According to transition-state theory on rev-vdW-DF2//r2SCAN+rVV10 (no better than guessing on published processes), the initial uptake of Mo(CO)6 after the inhibitor butanal (100 Pa; a layer with a one-molecule gap in each cell wherever it stays) on bare Mo(110) versus amorphous Si3N4 with 4.3 NH2 and 4.3 NH per nm² (precursor at 10 Pa) (remark: this method missed its lab check on sticking probabilities; first steps on ideal surfaces, not a film's selectivity; one patch of a glass that a learned potential made; the slab has a lower form; this approach missed its lab check on selectivity) has a log10 of the uptake selectivity for Mo(110) over Si₃N₄ (ratio of rates) at 150 °C of -13.4, a log10 of the uptake selectivity for Mo(110) over Si₃N₄ (ratio of rates) at 250 °C of -11.4 and a log10 of the uptake selectivity for Mo(110) over Si₃N₄ (ratio of rates) at 350 °C of -10.1. According to LAK on r2SCAN geometries, a Ga atom (bonded to 4 O at 1.83 to 1.87 Å) in amorphous mixed oxide of indium, gallium and zinc in the atomic proportions 1:3:2 (defect-free, quenched sample 1) (remark: such values missed their lab check; a learned potential made the glass) has a ⁷¹Ga QCC (C_Q) of 26.3 MHz.